Computed values

At the HSE06-D3//r2SCAN+rVV10 level, Ti(NMe2)4 adsorbed on Si(100)-(2×1), with one H on each dimer atom (not dissociated, surface concentration 0.85E14 cm-2) (remark: not checked against measurements) shows a ΔE_ads (negative means binding) of -0.76 eV. At the r2SCAN+rVV10 level, Zr(NMe2)4 adsorbed on amorphous HfO2 with 6.7 OH per nm² (not dissociated, surface concentration 0.84E14 cm-2) (remark: not checked against measurements; one small patch, and a learned potential made the glass; at best metastable, as a reacted form is lower in r2SCAN+rVV10; a bond of the surface opens) shows a ΔE_ads (negative means binding) of -2.20 eV. According to r2SCAN+rVV10, α-cristobalite SiO2(101) (4.9 single silanols per nm²) with adsorbed GeH2 (not dissociated, surface concentration 0.61E14 cm-2) (remark: this method missed its lab check; at best metastable, as a reacted form is lower in r2SCAN+rVV10) has a ΔE_ads (negative means binding) of -0.99 eV. According to rev-vdW-DF2//r2SCAN+rVV10, Y(MeCp)3 adsorbed on hydroxylated α-Al2O3(0001), with 15.3 bridging OH per nm² (not dissociated, surface concentration 0.73E14 cm-2) (remark: not checked against measurements) has a ΔE_ads (negative means binding) of -0.79 eV. At the RPBE//rev-vdW-DF2 level, CH3CHCH2_ads on molybdenum (110) (remark: the same calculation in rev-vdW-DF2 missed its lab check) shows a binding energy to the surface (negative if bound) of -0.72 eV and a formation energy (reference species: CH4(g), H2(g)) of 2.32 eV. According to rev-vdW-DF2, acetylacetone (enol) adsorbed on Ru(0001), with a quarter layer of O in hcp hollows (2×2) (not dissociated, surface concentration 0.99E14 cm-2) (remark: not checked against measurements) has a ΔE_ads (negative means binding) of -1.06 eV. At the rev-vdW-DF2//r2SCAN+rVV10 level, the H2O2 + bare rutile TiO2(110) system (not dissociated, surface concentration 0.87E14 cm-2) (remark: depends on the slab's thickness) shows a ΔE_ads (negative means binding) of -1.07 eV. According to HSE06-D3//r2SCAN+rVV10, CoCp2 adsorbed on β-Si3N4(0001) with 6.0 F and 6.0 NH per nm² (not dissociated, surface concentration 0.67E14 cm-2) (remark: not checked against measurements) has a ΔE_ads (negative means binding) of -0.55 eV. According to r2SCAN+rVV10, SiH3(NiPr2) on Si0.5Ge0.5(100)-(2×1):H, one H on every dimer atom (not dissociated, surface concentration 0.82E14 cm-2) (remark: not checked against measurements; one random arrangement of the alloy) has a ΔE_ads (negative means binding) of -0.46 eV.